Simulation summary

The recoil ejection of W from the surface of bare W(100) (kick along the outward normal to the W atom, which has 9 W-W bonds to the surface and is outermost, 0.80 nm² cell at 0 K, one trajectory after a recoil of 8.911 eV) was studied in r²SCAN molecular dynamics, where its attractive force drawing W back to the surface after 17.16 fs equals 3.30 eV/Å, its attractive force drawing W back to the surface after 37.05 fs equals 3.41 eV/Å, its attractive force drawing W back to the surface after 60.09 fs equals 2.74 eV/Å, its attractive force drawing W back to the surface after 82.45 fs equals 2.21 eV/Å, its attractive force drawing W back to the surface after 114.15 fs equals 1.67 eV/Å and its attractive force drawing W back to the surface after 150.06 fs equals 1.25 eV/Å.